Calculations on monolayer arsenene on a TiS₂ electrode with r²SCAN+rVV10 with HSE06 band edges (remark: this method failed a lab check: a barrier's change between two contacts, against spectra) yield an electron barrier of 1.96 eV and a hole barrier of 0.141 eV.
Calculations on SrCaSi(001) covered by BeO(112̄0) with r²SCAN+rVV10 with HSE06 band edges yield a valence offset (film less substrate) of -5.29 eV and a conduction offset (film less substrate) of 3.46 eV.
Calculations on NbO₂(101)/hexagonal CdSe(112̄0) with r²SCAN+rVV10 yield a work of separation of 0.727 J/m², a shortest distance across of 2.26 Å and an interface dipole of -0.469 eV.
Calculations on CaZnF₄(112)/hexagonal CdS(112̄0) with r²SCAN+rVV10 yield a work of separation of 0.683 J/m², a shortest distance across of 2.22 Å and an interface dipole of -0.140 eV.
Calculations on a Pt₂Si contact to Si(001) with r²SCAN with HSE06 band edges (remark: this method failed a lab check: a barrier's change on adding atoms) yield an electron barrier of 0.571 eV and a hole barrier of 0.548 eV. Experimentally, Pt2Si on Si has a Schottky barrier for electrons of 0.78 eV (n-type, highest reported value).
With r²SCAN+rVV10 with HSE06 band edges, we obtain for the 2D heterostructure PtSe₂/Sb₂Te₃ an electron barrier from the lower sheet into the upper of 0.452 eV.
Calculations on CoPt(100)/CdTe(110) with r²SCAN+rVV10 yield a shortest distance across of 2.64 Å and an interface dipole of 0.369 eV.
Calculations on BeCu₂GeSe₄ (I4̄2m) with r²SCAN+rVV10 yield a volume of 20.1 Å³ per atom.
Calculations on Fd-3m Si(110) on Cmcm Sr2Ta2O7(010), fit 2 with r²SCAN+rVV10 with HSE06 band edges yield a valence offset (film less substrate) of 3.54 eV and a conduction offset (film less substrate) of 0.297 eV.
With r²SCAN+rVV10, we obtain for Cu(111)/Ta₂O₅(111) (B-type pentoxide structure) (remark: this method failed a lab check: a work of adhesion's change between two substrates) a work of separation of 0.900 J/m², a work of adhesion (at most twice the metal's surface energy) of 0.900 J/m² and a contact angle of 121 degrees.
Calculations on Ag(111)/MoN(0001) (δ-MoN structure) with r²SCAN+rVV10 yield a work of separation of 1.76 J/m², a work of adhesion (at most twice the metal's surface energy) of 1.76 J/m², a contact angle of 65.1 degrees and a spacing of 1.74 Å.
With r²SCAN+rVV10, we obtain for Sn(100)/SrTiO₃(100) (remark: this method failed a lab check: work of separation) a work of separation of 0.596 J/m².
Calculations on Pnma AlO2H(100) on F-43m ZnTe(100) with r²SCAN+rVV10 with HSE06 band edges yield a valence offset (film less substrate) of -3.59 eV and a conduction offset (film less substrate) of 2.23 eV.
With r²SCAN+rVV10 with HSE06 band edges, we obtain for Bi₂Se₃(0001) covered by rhombohedral InSe(0001) a valence offset (film less substrate) of 0.134 eV and a conduction offset (film less substrate) of 1.04 eV.
With r²SCAN+rVV10, we obtain for P4/mbm YB4(001) on Pm-3m Ni3Si(100) a work of separation of 4.78 J/m², a shortest distance across of 1.93 Å and a contact potential of -0.562 eV.
With r²SCAN+rVV10 with HSE06 band edges, we obtain for Ta₃N₅(110) covered by CdCN₂(011̄2) a valence offset (film less substrate) of -0.559 eV and a conduction offset (film less substrate) of 0.803 eV.
With r²SCAN+rVV10, we obtain for ZrGeO₄(001)/BaSe(100) a work of separation of 0.619 J/m², a shortest distance across of 2.79 Å and an interface dipole of 1.27 eV.
With HSE06 with r²SCAN's spin-orbit shift, we obtain for the 2D heterostructure MgI₂/MoₓW₁₋ₓS₂ (x = 0.5) a calculated lower sheet's gap of 2.05 eV and a calculated upper sheet's gap of 4.25 eV.
With DFT-r2SCAN, we obtain for amorphous HfSiO₄ with an AlSi metal gate (remark: a learned potential made the glass; this method failed a lab check: effective work function on HfO₂) an effective work function of 3.91 eV.
Calculations on Co₂AlSi₂(112̄0)/Ga₂AsP(100) [zincblende (110)], coincidence cell 2 with r²SCAN+rVV10 (remark: this method failed a lab check: work of separation) yield a work of separation of 1.86 J/m².
Calculations on AuSn₄(010)/FeSi(100) with r²SCAN+rVV10 with HSE06 band edges (remark: this method failed a lab check: a barrier's change between two metals on one substrate) yield an electron barrier of 0.782 eV and a hole barrier of 0.674 eV.
With r²SCAN+rVV10 with HSE06 band edges, we obtain for ZrS₂(0001) covered by monoclinic Ga₂O₃(100) a valence offset (film less substrate) of -0.735 eV and a conduction offset (film less substrate) of 1.76 eV.
With r²SCAN+rVV10, we obtain for cubic HfO₂(111)/MgF₂(100) a work of separation of 1.32 J/m², a shortest distance across of 1.98 Å and an interface dipole of -0.690 eV.
Calculations on P63/mmc Tb(0001) on Pm-3m RbCaF3(100) with r²SCAN+rVV10 yield a shortest distance across of 2.38 Å and an interface dipole of 3.13 eV.
Calculations on LaSeF(101̄2) covered by AlGaAs₂(100) [zincblende (110)], coincidence cell 2 with r²SCAN+rVV10 with HSE06 band edges yield a valence offset (film less substrate) of 1.22 eV and a conduction offset (film less substrate) of 0.527 eV.
With r²SCAN+rVV10 with HSE06 band edges, we obtain for I41/a BaMoO4(101) on Cmcm Ta3N5(001) a valence offset (film less substrate) of -2.80 eV and a conduction offset (film less substrate) of 0.491 eV.
With r²SCAN+rVV10 with HSE06 band edges, we obtain for SrCO₃(100) covered by CaCO₃(101̄4) a valence offset (film less substrate) of 0.155 eV and a conduction offset (film less substrate) of 0.885 eV.
Calculations on monolayer WS₂ on a Pb(111) electrode with r²SCAN+rVV10 with HSE06 band edges (remark: this method failed a lab check: a barrier's change between two contacts, against spectra) yield an electron barrier of 0.415 eV and a hole barrier of 1.65 eV.
With r²SCAN+rVV10, we obtain for Ag(111)/LiC(101) (remark: this method failed a lab check: work of separation) a work of separation of 0.471 J/m².
Calculations on amorphous HfO₂ with a GaTa metal gate with DFT-r2SCAN (remark: a learned potential made the glass) yield a work function of the parted electrode of 4.37 eV and a unrelaxed work of separation of 1.28 J/m².
Calculations on rhombohedral CuAlO₂(112̄0) covered by rhombohedral MoS₂(0001) with r²SCAN+rVV10 with HSE06 band edges yield a valence offset (film less substrate) of 0.165 eV and a conduction offset (film less substrate) of -1.92 eV.
With r²SCAN+rVV10, we obtain for Ru₅Si₃(110)/TaN(101̄1) [P6̄m2] a work of separation of 5.07 J/m², a shortest distance across of 2.13 Å and a contact potential of 0.436 eV.